Compound; Space group; Functional; Electron mass m* in the basal (ab) plane [m₀]; c-axis electron effective mass [m₀]
LiMg₂ReH₆; R3̄m, rhombohedral; r2SCAN meta-GGA; 1.6; 5.8